First-principles data

Formula & Space group & Case & Functional & Remark & Density of states within about 0.4 eV of the Fermi level [states/eV per atom] \\
\hline
Zr3Nb4N7 & No. 8 & - & r2SCAN & - & 0.281 \\
CaY6Se8 & No. 225 & neutral Y-site vacancy (V_{Y}), simulation box of 60 atoms & PBEsol & doubtful & 0.328 \\